Calculated properties

* AlNiCa(010) surface in Pbcm, 7.5 Å film: vdW-DF2 calculated E_gap 0.00 eV
* In2BPAs2 in Imm2: DFT (PBEsol) calculated E_gap 0.00 eV
* CuRhCoMo in I-4m2: HSE03 calculated E_gap 0.00 eV
* ordered Cs0.2K0.8H(010) surface in C2/m, 8.1 Å film: WC (remark: doubtful) calculated E_gap 2.78 eV